formula, space group, system, method, remark, result
reaction tmm* + O* → CH2C(CH)CH2* + OH* on Ru(10-11), -, tmm: trimethylenemethane, harmonic transition-state theory on r²SCAN+rVV10//rev-vdW-DF2, the same calculation in rev-vdW-DF2 missed its lab check on barriers, "log10(kf/s⁻¹) at 200 °C, per site at unit coverages -1.7; log10(kf/s⁻¹) at 300 °C, per site at unit coverages 0.9; log10(kf/s⁻¹) at 400 °C, per site at unit coverages 2.7; log10 of the site-normalized backward rate constant in s⁻¹ at unit coverages, 300 °C 3.9"
a-SiO₂/a-InGaZnO₄ interface with a nearby oxygen vacancy, -, "3.2 Å into the amorphous SiO2 from interface 1, at a site bonded to 2 Si", r2SCAN meta-GGA, one site in one model; includes a wider rearrangement of the stack; not converged with the cell's size; the same calculation in HSE06 missed its lab check, effective correlation energy U_eff at charge state +1 -3.62 eV
aqueous-phase C₇H₆N₂, -, "singlet, protonated at ring N; ligand, in any protonation state: benzimidazole", B3LYP-D4/C-PCM with no outer waters, -, highest harmonic vibrational frequency 3606 cm-1
a 5-atom Ir cluster on W(110), -, unreacted with the surface, DFT (PBEsol), the same calculation in r2SCAN+rVV10 missed its lab check, energy of the heaped or upright form less the flat-lying form 3.27 eV
"HCN(ads) → CH(ads) + N(ads) on HfSi(210) (Si termination, b < c < a setting)", -, -, harmonic transition-state theory on optB88-vdW//rev-vdW-DF2, the same calculation in rev-vdW-DF2 missed its lab check on barriers, "log10 of the forward rate constant in s⁻¹ at 200 °C 5.9; log10 of the forward rate constant in s⁻¹ at 300 °C 7.2; log10 of the forward rate constant in s⁻¹ at 400 °C 8.1; log10 of the site-normalized backward rate constant in s⁻¹ at unit coverages, 300 °C -1.8; log10 of the reaction probability per gas-surface collision at 300 °C 0.0"
decomposition of surface-bound Ni(PF₃) to Ni* and PF₃* on Si-terminated NiSi₂ (111), -, -, rev-vdW-DF2, this method missed its lab check, activation energy (Ea) relative to the adsorbed reactant state 1.18 eV
HNMe2 adsorbed on amorphous Al2O3 with 7.2 OH per nm², -, "coverage 0.90 per nm², intact", r²SCAN+rVV10, "not checked against measurements; one small patch, and a learned potential made the glass; the surface is metastable, as it has a lower form", E_ads (negative for stable adsorption) -1.51 eV
F at the Σ9 (114)[1-10] symmetric tilt grain boundary in bcc Mo, -, one solute atom per 0.84 nm², r2SCAN meta-GGA, only its sign was checked against measurements, "Rice-Wang change in work of separation per solute atom, solute at its most stable site on either fracture surface (negative if embrittling) -3.02 eV; change in ideal work of separation per area, solute in its most stable free-surface site on either side -0.57 J/m^2"
a single Cu adatom on two layers of pseudomorphic Cu on Co(0001), -, -, RPBE, not checked against measurements; the added element's arrangement is assumed, adatom migration barrier for hopping in the most favourable direction 0.029 eV
the gas-phase dissociative electron attachment e⁻ + IrHF3 → IrHF2⁻ + F, -, -, r²SCAN-D4//ωB97X-D3(BJ), not checked against measurements, thermochemical reaction threshold ΔE(0 K) 0.83 eV
a-InGaO (In:Ga = 1:5), -, "Ga atom (bonded to 4 O; 3.77 Å from the defect) at an O vacancy (charge +2; the missing O was bonded to 3 Ga; nearest metals Ga at 2.0 Å, Ga at 2.1 Å, Ga at 2.5 Å, In at 3.0 Å and Ga at 3.3 Å)", LAK on r²SCAN geometries, such values missed their lab check; a learned potential made the glass, C_Q(⁷¹Ga) -21.4 MHz
tetragonal P4mm BaTiO₃(001) ferroelectric capacitor with Pt(001) electrodes under short-circuit boundary conditions, -, "17 cation planes thick, ending in TiO2, at -3% biaxial strain, fcc Pt strained to fit the film, abrupt single-domain model, at the interface that the polarization points away from", r²SCAN+rVV10, not checked against measurements, areal density of O(film)–Pt(electrode) contacts 13.5 per nm²; shortest distance from a film oxygen atom to an electrode platinum atom 2.13 Å; average O(film)–Pt(electrode) bond length 2.13 Å; areal density of Ti(film)–Pt(electrode) contacts 27.0 per nm²; shortest distance from a film titanium atom to an electrode platinum atom 2.96 Å; average Ti(film)–Pt(electrode) bond length 2.96 Å
fluorine-terminated m-ZrO₂(1̄11) with a F surface density of 18.0 nm⁻², -, "reaction Zr(CH3)3* + F* → Zr vacancy + ZrF(CH3)3(g) at a top Zr atom (originally bonded to already come out onto the surface, 6.4 Å from its site, and has 6 F), in a rebuilt form of the surface, 1.33 nm² cell", r²SCAN+rVV10, "not checked against measurements; the surface has many rebuilt forms, and lower ones may exist; the surface is metastable, as it has a lower form", E_des of the etch product 2.10 eV
the gas-phase dissociative ionization e⁻ + AsF2Br → AsFBr⁺ + F + 2 e⁻, -, -, r²SCAN-D4//ωB97X-D3(BJ), not checked against measurements, thermochemical reaction threshold ΔE(0 K) 13.39 eV
"methylated a-SiO₂ slab modeling SiOCH, bearing 2.8 Si-CH₃ groups and 1.4 OH groups per nm²", -, "reaction HCOOH → CH2O2(CH3)* (in which the surface's Si-C bond parts, with what it took from the surface in brackets), 1.45 nm² cell, gas at 10 Pa", transition-state theory on ωB97M-V//r²SCAN+rVV10, r2SCAN+rVV10 missed its lab check on sticking probabilities; one patch of a glass that a learned potential made; the slab may have a lower form; with estimated vibrations, "log10 of the surface reaction rate constant relative to the adsorbed state, k in s⁻¹, T = 250 °C -19.4"
bulk SnO₂ (P42/mnm) in which W substitutes for 4.17 mol% of the Sn (dopant density 1.1×10²¹ cm⁻³), -, "periodic array of neutral dopants, at the undoped r2SCAN lattice, no spin-orbit coupling", HSE06 on r²SCAN geometries, "not checked against measurements; dopant states pin the Fermi level, so the carrier count is an estimate", mean energy of the second-lowest minority-spin W d level in the conduction band (above the valence band edge) 5.69 eV; bottom of the second-lowest minority-spin W d level in the conduction band (above the valence band edge) 5.55 eV; top of the second-lowest minority-spin W d level in the conduction band (above the valence band edge) 5.75 eV; filling of the second-lowest minority-spin W d level in the conduction band 0.0 %; share on W of the second-lowest minority-spin W d level in the conduction band 69 %
Al(CH₃)₂ClF on Al-terminated RuAl(100), -, -, r²SCAN+rVV10//rev-vdW-DF2, the same calculation in rev-vdW-DF2 missed its lab check, formation energy w.r.t. Al(s) + CH₄(g) + HCl(g) + HF(g) + H₂(g) -4.04 eV
conversion of Mo(N(CH₃)₂) to Mo plus N(CH₃)₂ (all adsorbed) on a Mo₃Si(110) slab terminated by Si atoms, -, -, r²SCAN+rVV10//rev-vdW-DF2, this method puts whole depositions too far uphill, reaction energy with each species adsorbed separately 0.50 eV
amorphous phase of In-Ga-Zn-O with 1:3:2 cation stoichiometry, -, "O atom (bonded to 2 In and 1 Ga at 1.80 to 2.08 Å), defect-free, quenched sample 5", LAK on r²SCAN geometries, such values missed their lab check; a learned potential made the glass, C_Q(¹⁷O) 4.86 MHz
boron-doped wurtzite AlN (8.33% of cation sites) with dopants filling consecutive basal planes in turn, -, "stress-free, Al44B4N48 cell, uniform polarization reversal through the layered hexagonal structure", r2SCAN meta-GGA, not checked against measurements, switching barrier Eb 296.5 meV per formula unit; end-point energy difference of the switching path (final minus initial) at fixed dopant arrangement -0.1 meV per formula unit
C diffusion along the Σ3 (111)[1-10] symmetric tilt grain boundary in bcc Nb, -, -, r2SCAN meta-GGA, this method missed its lab check; a lower structure of the clean boundary exists, energy difference between substitutional C and the most stable state of C there 0.24 eV; energy of C in the interstitial position above its ground-state configuration there 0.00 eV
gas-phase dissociative ionization e⁻ + NEt3 → CH3CH2N(CH2)CH2CH3⁺ + CH3 + 2 e⁻, -, parent molecule: triethylamine, r²SCAN-D4//ωB97X-D3(BJ), -, thermochemical reaction threshold ΔE(0 K) 8.39 eV
Cu self-diffusion along the coincidence interface of Cu(111) with Al-terminated wurtzite AlN(0001), -, "matched at 13:9 surface cells, rotated by 13.9°, AlN strained by -2.2% and -2.2%", r2SCAN meta-GGA, this method missed its lab check; an idealized interface, VFE of Cu 1.07 eV; copper self-interstitial formation energy 2.26 eV
a-In₂O₃, -, "O atom (neighbours In at 2.03 Å (which has 4 O), In at 2.08 Å (6 O), In at 2.09 Å (5 O); 2.72 Å from the defect) at an O vacancy holding one H (charge +1; as H on metal; the missing O was bonded to 4 In; nearest metals In at 2.0 Å, In at 2.1 Å, In at 2.4 Å, In at 2.4 Å and In at 3.7 Å)", HSE06 ΔSCF on r²SCAN geometries, "not checked against measurements; a learned potential made the glass; without the cell's charged background, about 0.2 eV higher per unit of positive charge", O 1s core-level binding energy shift relative to the O average in the defect-free film 0.12 eV
rutile SnO2, P42/mnm, "vacancy of O, charge +1, spin 1/2, about C2v symmetry, nucleus: Sn with 6 O at 2.06 to 2.08 Å, 3.76 Å from the atom with the most spin, mean of 2 alike", r²SCAN on HSE06 geometries, -, spin-up minus spin-down electron count in the atom's Voronoi cell 0.003 electrons
cyclo[C(CF₃)CHC(CF₃)OSiHO](ads) on Ir(211), -, -, rev-vdW-DF2, this method missed its lab check, "formation energy relative to HF(g), CH₄(g), H₂O(g), SiH₄(g) and H₂(g) 4.86 eV"
otherwise H-covered Ge(001)-2×1, -, "reaction Ge2H6(g) → GeH3* + GeH3* (dissociative adsorption; GeH3 goes to the Sn atom and GeH3 to the Ge atom) at the two atoms of one dimer (bare Ge and bare Sn), 2.56 nm² cell", rev-vdW-DF2//r²SCAN+rVV10, r2SCAN+rVV10 missed its lab check on barriers; a lower path may exist; other bonds change too; the product isn't quite the equation's, reverse activation barrier Ea(rev) 0.95 eV
the gas-phase dissociative electron attachment e⁻ + BMe2(O2CH) → BMe2⁻ + O2CH, -, -, CCSD(T)//ωB97X-D3(BJ), not checked against measurements, thermochemical reaction threshold ΔE(0 K) 5.65 eV
monoclinic P21/c HfO₂ with 9.38% cation-site Pb doping and 4.69% of O sites vacant for charge compensation, -, "stress-free, one quasi-random Hf29Pb3O61 cell", HSE06 on r²SCAN+rVV10 geometries, not checked against measurements, "energy difference from the polar Pca2_1 phase, E − E(Pca2_1) -21.0 meV per formula unit"
aluminum nitride, -, "interstitial Fe atom, charge +2, no free-carrier scattering, 1e20 defects/cm³, averaged over directions", HSE06 (partly with r²SCAN force constants) + T-matrix and Boltzmann transport, the same calculation in r2SCAN missed its lab check on dopants that give free carriers; the defect's scattering is probably a little low, lattice contribution to the thermal conductivity at 200 K 252 W/m-K; lattice contribution to the thermal conductivity at 400 K 130 W/m-K; lattice contribution to the thermal conductivity at 600 K 90.6 W/m-K
ZnInGaO4, R3m, "Na on Ga's site, ordered model, charge -2, no free-carrier scattering, 1e20 defects/cm³, averaged over directions", r²SCAN + T-matrix and Boltzmann transport, "this method missed its lab check on dopants that give free carriers; the defect's scattering is probably a little low; the real, disordered material conducts heat much less well", lattice contribution to the thermal conductivity at 200 K 34.4 W/m-K; lattice contribution to the thermal conductivity at 400 K 15.4 W/m-K; lattice contribution to the thermal conductivity at 600 K 10.0 W/m-K
BF on Pt(111), -, -, RPBE//rev-vdW-DF2, the same calculation in rev-vdW-DF2 missed its lab check, "formation energy relative to BH₃(g), HF(g) and H₂(g) -3.06 eV"